perovskite SrZrO₃:Ga,Ta (1 Ga_Zr + 1 Ta_Zr per 8 f.u.), most favorable arrangement found, cell and ions relaxed, space group P1̄, referred to pseudo-cubic axes a ≤ b ≤ c by DFT (LDA) (remark: the same calculation in PBEsol on the r2SCAN+rVV10 structure missed its lab check) -> high-frequency dielectric constant along a 4.67, high-frequency dielectric constant along b 4.69, optical permittivity ε_∞ along c 4.66
AlCp adsorbed on Al-terminated NiAl(100) by r2SCAN+rVV10//rev-vdW-DF2 (remark: the same calculation in rev-vdW-DF2 missed its lab check on binding energies; an adsorbate's ring lies on the surface, and has nearly left its metal) -> harmonic free energy of adsorption at 10 Pa and 200 °C -1.46 eV, harmonic free energy of adsorption at 10 Pa and 300 °C -1.17 eV, harmonic free energy of adsorption at 10 Pa and 400 °C -0.89 eV
IrO2 (P42/mnm), Mg migration by the vacancy mechanism, on Ir's site, paired with a vacancy of Ir, rich limits set by the pure elements or spontaneous vacancies, ignoring other compounds by DFT (r2SCAN) (remark: this method missed its lab check; a structure wasn't relaxed in its final electronic state; diffusion in real samples may be far faster) -> diffusion activation energy at the equilibrium vacancy concentration under Ir-rich conditions 8.92 eV, diffusion activation energy at the equilibrium vacancy concentration under O-rich conditions 6.07 eV
amorphous In-Ga-Zn oxide (In:Ga:Zn = 2:3:1), In atom (neighbours O at 2.06, 2.17, 2.25 and 2.25 Å; nearest metal Zn at 2.94 Å; 3.85 Å from the defect) with the most spin in its sphere at an O vacancy with one H 6.0 Å away (charge 0; as H on metal; the missing O was bonded to 1 In and 2 Ga; the metals nearest to the vacant site are In at 2.0 Å, Zn at 2.2 Å, Ga at 2.5 Å, Ga at 3.0 Å and In at 3.1 Å) by DFT (r2SCAN) (remark: not checked against measurements; a learned potential made the glass; this method's Ga and In couplings were 30 to 70% too small in two measured radicals; the isotropic part lacks core polarization; this form is never the stable one in HSE06) -> isotropic hyperfine interaction with the indium-115 nucleus 4311 MHz, smallest-magnitude principal value of the ¹¹⁵In hyperfine tensor 4224 MHz, intermediate-magnitude principal value of the ¹¹⁵In hyperfine tensor 4226 MHz, principal value of A(¹¹⁵In) with the largest magnitude 4484 MHz
Si(111) with singly terminated top-layer atoms (2.6 per nm² carrying I instead of H, any others keeping H), recoil ejection of SiI from the surface, kick along the outward normal to the group SiI as a whole, which has 3 Si-Si bonds to the surface and whose Si lies 2.48 Å below the highest atom, 1.15 nm² cell at 0 K, one trajectory after a recoil of 29.13 eV, the departing fragment being the kicked atoms with any ligands that hung on them, less any that have broken away by r2SCAN molecular dynamics -> maximum decelerating force on the outgoing fragment 4.77 eV/Å, height of the departing fragment above its starting position at the greatest restoring force 1.22 angstrom
palladium silicide (P6̄2m, hexagonal), Cl interstitial migration, Cl displacing Pd from its site, fastest direction, diffusion almost isotropic by PBEsol + harmonic transition-state theory on rescaled r2SCAN geometries and vibrations (remark: not checked against measurements; the whole cell distorts at a saddle, so it may depend much on the cell's size; the small cell strains the saddle, raising its energy; the barrier within one plane is at rougher settings; one hop wasn't confirmed by a DFT saddle, so a barrier may be higher; a lower path may have been missed) -> log10 of the diffusion coefficient in m²/s at 100 °C -36.3, log10 of the diffusion coefficient in m²/s at 400 °C -22.8, log10 of the diffusion coefficient in m²/s at 800 °C -16.5, Arrhenius activation energy E_a of diffusion at 400 °C 2.24 eV, common logarithm of the diffusion frequency factor D₀ in m²/s at 400 °C -6.0
diamond (carbon), point defect Ag_C, net magnetization 1 μB (q = +2), 2 μB (q = +1) by DFT (r2SCAN) (remark: the spin is unsure) -> ΔQ (+2/+1) 1.11 amu^½ Å, maximum displacement of any atom between the q = +2 and q = +1 geometries 0.09 angstrom
amorphous In-Zn oxide (In:Zn = 1:1), O atom (bonded to 2 In and 1 Zn; 3.59 Å from the defect) at an O vacancy holding one H (charge +1; as H on metal; the missing O was bonded to 1 In and 2 Zn; nearest metals Zn at 1.8 Å, In at 2.1 Å, Zn at 2.4 Å, Zn at 3.4 Å and Zn at 3.5 Å) by DFT (r2SCAN) (remark: not checked against measurements; a learned potential made the glass; the structure isn't a minimum in HSE06; without the cell's charged background, about 0.2 eV higher per unit of positive charge; with the core hole its sign may differ) -> O 1s binding energy shift in the initial-state approximation, relative to the O mean in the pristine film -0.06 eV, ΔE_B(O 1s, initial state) with respect to the same site in the defect-free cell 0.17 eV